Computed values

Within HSE06, Si on Hf's site next to Ti on Hf's site in HfSiO4 (space group I41/amd) (charge +1, spin 1/2, about C1 symmetry, nucleus: Si with 4 O at 1.56 to 1.68 Å, 1.68 Å from the atom with the most spin) (remark: the isotropic part lacks core polarization) is found to have a ²⁹Si isotropic hf coupling (A_xx + A_yy + A_zz)/3 of 27.1 MHz and an anisotropic HF interaction constant b for ²⁹Si (defined by A∥ = a + 2b) of -0.80 MHz.

The Ga_Si-Ga_Si associate in zinc-blende SiGe (an ordered alloy, charge -1, spin 1/2, about C2v symmetry, nucleus: Si with 4 Ge at 2.39 to 2.41 Å, 4.58 Å from the atom with the most spin, mean of 4 alike) was studied in HSE06 (remark: the cell is far too small for this state; the isotropic part lacks core polarization), where its ²⁹Si isotropic hf coupling (A_xx + A_yy + A_zz)/3 equals 3.20 MHz and its anisotropic HF interaction constant b for ²⁹Si (defined by A∥ = a + 2b) equals -0.86 MHz.